With RPBE on r2SCAN+rVV10 geometries, we obtain for one Ta atom on free-standing monolayer 1T-HfS2 with one S vacancy in the upper face (remark: not checked against measurements) a permeation barrier through the sheet from the upper side, relative to the adsorption site where the atom lands of 2.21 eV and an E$_b$(bottom→top) through the sheet, referenced to the landing site of 2.64 eV.
With rev-vdW-DF2 on r2SCAN+rVV10 geometries, we obtain for one Ni atom on free-standing monolayer 1H-MoS2 with two S vacancies, one in each face and as close as they can be (remark: not checked against measurements; the top is a crossing of two electronic states; assumes that the spin changes freely) a penetration barrier through the sheet from the landing site of 2.19 eV.
Calculations on one Mo atom on free-standing monolayer 1H-MoS$_2$ with O substituting both S atoms of one column with r2SCAN+rVV10 (remark: not checked against measurements; a trap on the path costs more to leave; assumes that the spin changes freely) yield a penetration barrier through the sheet from the landing site of 2.35 eV.
Calculations on Y adatom on free-standing graphene with a divacancy with r2SCAN+rVV10 (remark: not checked against measurements; leaving the opening costs more) yield a penetration barrier through the sheet from the landing site of 2.32 eV.
With r2SCAN+rVV10, we obtain for one K atom on free-standing monolayer 1T-HfS2 with one S vacancy in the upper face (remark: not checked against measurements) a permeation barrier through the sheet from the upper side, relative to the adsorption site where the atom lands of 4.65 eV and an E$_b$(bottom→top) through the sheet, referenced to the landing site of 4.60 eV.
Calculations on lone hafnium atom on a free-standing one-layer 1T-SnS$_2$ membrane with one missing S atom in the top face with RPBE on r2SCAN+rVV10 geometries (remark: not checked against measurements; may not be converged; a trap on the path costs more to leave; from below, a trap on the path costs more to leave; the highest hop lies on one face, not in the crossing) yield a permeation barrier through the sheet from the upper side, relative to the adsorption site where the atom lands of 0.55 eV and an E$_b$(bottom→top) through the sheet, referenced to the landing site of 1.43 eV.
Calculations on one In atom on free-standing monolayer 1T-PtSe2 with one Se vacancy in the upper face with rev-vdW-DF2 on r2SCAN+rVV10 geometries (remark: not checked against measurements; may not be converged; the highest hop lies on one face, not in the crossing) yield a permeation barrier through the sheet from the upper side, relative to the adsorption site where the atom lands of 1.47 eV, an E$_b$(bottom→top) through the sheet, referenced to the landing site of 0.85 eV and a penetration barrier through the sheet from the most stable site of 1.29 eV.
With rev-vdW-DF2 on r2SCAN+rVV10 geometries, we obtain for one Pt atom on free-standing monolayer 1H-MoTe2 with one Te vacancy in the upper face (remark: not checked against measurements; from below, a trap on the path costs more to leave) a permeation barrier through the sheet from the upper side, relative to the adsorption site where the atom lands of 3.30 eV and an E$_b$(bottom→top) through the sheet, referenced to the landing site of 0.52 eV.
Calculations on single In atom on freestanding graphene with a V3 defect with RPBE on r2SCAN+rVV10 geometries (remark: not checked against measurements; a trap on the path costs more to leave; leaving the opening costs more) yield a penetration barrier through the sheet from the landing site of 0.92 eV.
With RPBE on r2SCAN+rVV10 geometries, we obtain for one Mn atom on free-standing pristine monolayer 1T-HfS2 (remark: not checked against measurements) a penetration barrier through the sheet from the landing site of 2.75 eV.
With HSE06+rVV10 on r2SCAN+rVV10 geometries, we obtain for one Sn atom on free-standing monolayer 1T-SnS2 with two S vacancies, one in each face and as close as they can be (remark: not checked against measurements; a trap on the path costs more to leave) a penetration barrier through the sheet from the landing site of 1.44 eV.
With r2SCAN+rVV10, we obtain for Nb on free-standing graphene with an N_4 divacancy (N substituting rim carbons) (remark: not checked against measurements; leaving the opening costs more) a penetration barrier through the sheet from the landing site of 0.87 eV.
With rev-vdW-DF2 on r2SCAN+rVV10 geometries, we obtain for lone indium atom on a free-standing one-layer 1H-MoS$_2$ membrane with one missing S atom in the top face (remark: not checked against measurements) a permeation barrier through the sheet from the upper side, relative to the adsorption site where the atom lands of 6.75 eV and an E$_b$(bottom→top) through the sheet, referenced to the landing site of 6.28 eV.
With r2SCAN+rVV10, we obtain for lone indium atom on a free-standing one-layer 1T-TiS$_2$ membrane with one missing S atom in the top face (remark: not checked against measurements; a trap on the path costs more to leave) a permeation barrier through the sheet from the upper side, relative to the adsorption site where the atom lands of 2.58 eV and an E$_b$(bottom→top) through the sheet, referenced to the landing site of 2.86 eV.
Calculations on single Na atom on freestanding monolayer 1H-WSe$_2$ with one W and its six coordinating Se atoms removed with HSE06+rVV10 on r2SCAN+rVV10 geometries (remark: not checked against measurements; the empty opening is metastable; leaving the opening costs more) yield a penetration barrier through the sheet from the landing site of 0.21 eV.
Calculations on single Na atom on free-standing monolayer 1H-WS$_2$ with one S of the top layer substituted by O with HSE06+rVV10 on r2SCAN+rVV10 geometries (remark: not checked against measurements) yield a permeation barrier through the sheet from the upper side, relative to the adsorption site where the atom lands of 8.32 eV and an E$_b$(bottom→top) through the sheet, referenced to the landing site of 7.95 eV.